We ran HSE06 on Nd2TiO2Se3 (C2/m) (remark: 4f levels left out) and found that its theoretical band gap is 0.68 eV.
We ran r2SCAN on AcCuO3 (actinium copper oxide) (Pm-3m) and found that its formation energy is -2.28 eV/atom.